DFT results

Q: What does r2SCAN ΔSCF give for a Zn atom (neighbours O at 1.95, 1.98, 2.05 and 2.07 Å; nearest metal In at 3.11 Å) in a-In–Ga–Zn–O with cation ratio In:Ga:Zn = 1:3:6 (no defects, quench #3) (remark: not checked against measurements; a learned potential made the glass)?
A: The Zn 2p binding energy relative to the average for zinc in the defect-free film is -0.25 eV.

Q: What does r2SCAN-D4//ωB97X-D3(BJ) (ωB97X-V for some structures) give for the gas-phase reaction WCl5 + Si(NH2)4 → W(NHSi(NH2)3)Cl4 + HCl (second reactant: a molecular model of an amino group; surface modeled: silicon nitride) (remark: not checked against measurements; another of the model's groups binds in the highest saddle, which may lie too low; a far lower saddle may exist; strong spin-orbit coupling is left out)?
A: The transition-state enthalpy at 298 K (relative to the separated reactants, doublet path, step 1 of 2) is -12.7 kJ/mol.

Task: estimate the r2SCAN meta-GGA result for ZnLi$_2$Si (space group P6$_3$/mmc) (r2SCAN-optimized geometry).
Answer: product of bulk resistivity and electron mean free path for current along a, with constant mean free path 32.6 ×10⁻¹⁶ Ω m², resistivity–mean free path product for transport along c, constant-λ approximation 140 ×10⁻¹⁶ Ω m² and ρλ (constant λ, from direction-averaged σ) 43.8 ×10⁻¹⁶ Ω m²

Task: estimate the PBE0-D3(BJ)//ωB97X-D3(BJ) result for the SiH$_2$F + I channel of gas-phase SiH$_2$FI dissociation (remark: not checked against measurements).
Answer: bond dissociation energy at 0 K 3.26 eV

Task: estimate the binary-encounter-Bethe (BEB) theory on Hartree-Fock orbitals with an ωB97M-V threshold result for gaseous NiCl(OH) (name: chloro(hydroxo)nickel) (remark: not checked against measurements; Hartree-Fock's electronic state may differ from DFT's).
Answer: total ionisation cross section σ$_{ion}$ for 12 eV electrons 0.156 Å², total ionisation cross section σ$_{ion}$ for 15 eV electrons 1.00 Å², total ionisation cross section σ$_{ion}$ for 20 eV electrons 2.62 Å², total ionisation cross section σ$_{ion}$ for 30 eV electrons 4.91 Å², total ionisation cross section σ$_{ion}$ for 50 eV electrons 7.01 Å² and total ionisation cross section σ$_{ion}$ for 70 eV electrons 7.62 Å²

Q: What does DD-r2SCAN + one-dimensional multiphonon theory with HSE06 coupling give for a vacancy of Ga in zinc-blende GaAs (space group F-43m) (net spin 3 μB at charge 0 and 2 μB at charge -1) (remark: the spin is unsure; the carrier changes its orbital on the way; from an extrapolated curve; near or past the s-wave limit, so it only shows fast capture; such values missed their lab check badly, and real capture can be far faster)?
A: The hole capture cross section by direct multiphonon emission at room temperature for the defect in charge state -1 is 6.1e-13 cm².

Q: What does r2SCAN meta-GGA give for an O atom (bonded to 2 In and 1 Zn; to 2 In and 2 Zn without the defect; 2.73 Å from the defect) at an O vacancy holding two H (charge 0; as two H on metals; the missing O was bonded to 1 In, 1 Ga and 2 Zn; nearest metals Ga at 1.9 Å, Zn at 2.1 Å, Zn at 2.1 Å, In at 2.4 Å and Zn at 3.3 Å) in amorphous In-Ga-Zn oxide (In:Ga:Zn = 2:1:3) (remark: not checked against measurements; a learned potential made the glass; with the core hole its sign may differ)?
A: The O 1s BE shift (initial state only) vs. mean O BE of the defect-free film is -0.36 eV and the O 1s binding energy shift in the initial-state approximation, relative to the same atom without the defect is -0.04 eV.

Q: What does RPBE//rev-vdW-DF2 give for the reaction C2H4* → 2 CH2* on Si-terminated ZrSi2(021) (axes c < a < b)?
A: The intrinsic activation energy of the surface step, from the adsorbed reactant is 0.82 eV and the apparent activation barrier, referenced to the gas-phase reactant is 0.29 eV.